Simulation summary

rev-vdW-DF2 predicts that the reaction SiFCH3* → CH3* + SiF* on Si-terminated NiSi2(111) has a C-Si bond length in the transition state (breaking bond) of 2.19 Å, a TS imaginary mode frequency with a frozen slab (absolute value) of 290 1/cm, a transition-state net Bader charge of the adsorbate of -0.19 e and a zero-point vibrational energy correction to the forward reaction barrier of -0.05 eV.
LDA predicts that layered hexagonal Al0.75Sc0.25N alloyed with Y (16.7% of the cation sublattice), flat layers imposed (stress-free, Al28Sc12Y8N48 SQS supercell, one configuration) (remark: not checked against measurements) has an energy relative to the wurtzite-type (B4) structure of 74.9 meV per formula unit.